DFT results

InGaZnO4 in a low-density amorphous state at 5.53 g/cm³, Zn atom (bonded to 4 O; to 5 O without the defect; 3.96 Å from the defect) at an O vacancy (charge 0; the missing O was bonded to 2 In and 2 Ga; nearest metals Ga at 1.7 Å, In at 1.8 Å, In at 2.4 Å, Ga at 2.5 Å and In at 3.3 Å)
functional: DFT (r2SCAN)
remark: such values missed their lab check; a learned potential made the glass
quadrupole coupling C_Q of ⁶⁷Zn: 29.3 MHz
field-gradient asymmetry η: 0.53